Computed values

Cu substituting for Au in Mg4La2PdAu [Amm2] (1 in 4) was studied in PBEsol, where its substitutional energy equals 1.42 eV. Within r2SCAN, nickel on the germanium site in A15 niobium-germanium (substitution level 1/8) is found to have a substitutional energy of 1.40 eV. Vanadium on the phosphorus site in chalcopyrite-type CuPN$_{2}$ (substitution level 1/10) was studied in vdW-DF-cx (remark: doubtful: it includes the strain energy of another functional's geometry), where its substitutional energy equals -1.05 eV. Copper on the nickel site in MnFe$_{2}$Ni [P4mm, No. 99] (substitution level 1/9) was studied in PBEsol (remark: doubtful), where its substitutional energy equals 0.49 eV. Within r2SCAN, C substituting for B (6-fold site) in FeB4 [Pnnm] (1 in 32) is found to have a substitutional energy of 1.71 eV. Within r²SCAN+rVV10, chromium on the copper site in B2 PdCu (substitution level 1/16) is found to have a substitutional energy of -0.18 eV. Tungsten on the zirconium site in Zr$_{2}$Ir$_{6}$B [P4/mmm, No. 123] (substitution level 1/8) was studied in HSE06, where its substitutional energy equals 3.36 eV. Within HSE06, Cd substituting for Mg (next to 1 Mg, 9 Ni, 3 Rh and 3 Y) in Mg3YRhNi7 [Cm] (1 in 9) is found to have a substitutional energy of 0.44 eV. Within PBEsol, scandium on the platinum site in Pt$_{2}$CuAl [P4/mmm, No. 123] (substitution level 1/16) is found to have a substitutional energy of 0.45 eV. Phosphorus on the tellurium site (site 1 of 4) in ordered GeS$_{0.25}$Te$_{0.75}$ [Cm, No. 8] (substitution level 1/12) was studied in WC (remark: doubtful: it includes the strain energy of another functional's geometry), where its substitutional energy equals 0.66 eV. Within PET-OMat-S (machine-learned potential), La substituting for Sr in Sr2Ag4GaSn3 [C222] (1 in 6) is found to have a substitutional energy of -0.44 eV. Within r2SCAN, indium on the gold site in BaAuZn$_{2}$Ge [I4mm, No. 107] (substitution level 1/5) is found to have a substitutional energy of 0.55 eV. Barium on the strontium site in Sr$_{6}$TiO$_{8}$ [Fm-3m, No. 225] (substitution level 1/12) was studied in LDA (remark: doubtful: it includes the strain energy of another functional's geometry), where its substitutional energy equals 0.90 eV. Lead on the silver site in Cs$_{2}$AgNbS$_{4}$ [P-1, No. 2] (substitution level 1/4) was studied in r²SCAN+rVV10 (remark: doubtful: it includes the strain energy of another functional's geometry), where its substitutional energy equals 1.26 eV. Within PET-MAD-S 1.6 (machine-learned potential), niobium on the tungsten site in VWCr$_{2}$ [P4/mmm, No. 123] (substitution level 1/8) is found to have a substitutional energy of 0.34 eV. Pb substituting for Al (site 3 of 3) in InGaAl2P4 [No. 115] (1 in every 8 substituted) was studied in PBEsol (remark: doubtful), where its substitutional energy equals 2.40 eV.